Computed values

Q: What does r2SCAN molecular dynamics give for one impact of a neutral 25 eV Xe atom on F-modified Si(100) (13.5 F nm⁻² added to the bare p(2×2) buckled-dimer reconstruction) (incidence along the surface normal, impact parameter 0.72 Å with respect to F at height 1.0 Å and 1.81 Å with respect to Si at depth 0.2 Å, surface temperature 0 K, depth counted downward from the top host atom) (remark: one trajectory, not a mean)?
A: The projectile dNN (t = 63.8 fs) is 2.55 Å, the projectile dNN (t = 82.7 fs) is 2.41 Å, the projectile dNN (t = 191.1 fs) is 2.40 Å, the projectile dNN (t = 350.1 fs) is 2.72 Å, the projectile dNN (t = 551.1 fs) is 3.04 Å and the projectile dNN (t = 698.1 fs) is 3.62 Å.

Task: estimate the r2SCAN molecular dynamics result for one impact of a neutral 35 eV Ar atom on bare Si0.5Ge0.5(100), with buckled dimers (p(2×2)) (incident along the normal, aimed at a point 0.1 Å from the highest Si atom, on a line that passes 0.10 Å from Si 0.9 Å below the top and 1.97 Å from Ge 3.1 Å below the top, slab at 0 K, depths below the host's highest atom, negative above it) (remark: one trajectory, not a mean).
Answer: projectile dNN (t = 1 fs) 3.87 Å, projectile dNN (t = 6 fs) 3.29 Å, projectile dNN (t = 11 fs) 2.64 Å, projectile dNN (t = 16.1 fs) 2.01 Å, projectile dNN (t = 21.7 fs) 1.46 Å and projectile dNN (t = 23 fs) 1.42 Å